Computed values

compound	space group	system	functional	ΔE_ads (molecularly adsorbed CH4, this calculation's functional) [eV]
(012) triclinic Cr8O21 surface	P-1	-	r2SCAN	-0.16
Ca4CoO6	R-3c	(11-20) surface	r2SCAN	-0.19